Compound & Space group & Case & Theory & Remark & Formation energy [eV per atom] \\
\hline
WNbS$_{3}$Te & P3m1 & - & PBE+D3(BJ) & - & -0.81 \\
ordered Zn$_{3}$As$_{1.5}$P$_{0.5}$ & R$\bar{3}$m & - & GGA-PBEsol & - & 0.06 \\
ZrNbSi2 & Pmc21 & - & PET-OMat-S (machine-learned potential) & - & -0.75 \\
Ni3Al4 & C2/m & - & DFT-LDA & doubtful: it includes the strain energy of another functional's geometry & -0.41 \\
PVS$_{2}$Se$_{2}$ & P3m1 & - & DFT-LDA & doubtful: it includes the strain energy of another functional's geometry & -0.38 \\
ScCo$_{3}$C & Pm$\bar{3}$m & - & DFT-LDA & - & -0.41 \\
Pb$_{2}$Si$_{4}$C$_{3}$Ge$_{3}$ & P3m1 & - & rSCAN & doubtful: it includes the strain energy of another functional's geometry & 0.55 \\
SnGe2Si3N8 & Pm & - & GGA-PBEsol & doubtful: two programs disagree under PBEsol & -0.54 \\
AgCuCr2O4 & C2/m & - & DFT-LDA & - & -1.58 \\
GeSb$_{2}$SeTe$_{3}$ & Imm2 & - & PET-MAD-S 1.6 (machine-learned potential) & - & -0.03 \\
PtTaRu2 & Fm-3m & - & GGA-PBEsol & - & -0.05 \\
ordered Cd$_{0.6}$Zn$_{0.4}$S & R3m & - & GGA-PBE & - & -0.68 \\
WReSe4 & P21/m & - & r²SCAN+rVV10 & doubtful: it includes the strain energy of another functional's geometry & -0.42 \\
WNbS2Te2 & P-6m2 & - & GGA-PBEsol & doubtful: it includes the strain energy of another functional's geometry & -0.61 \\
CaPt3O6 & Cmmm & - & GGA-PBEsol & - & -1.14 \\
In2Al2P3Sb & Amm2 & Ima2 order & r²SCAN & doubtful: it includes the strain energy of another functional's geometry & -0.42 \\